{"compound": "Na2AgAuTe2", "space_group": "P-6m2", "system": "(11-20) surface, 9.3 Å film", "method": "r²SCAN", "surface energy γ [J/m²]": 0.28}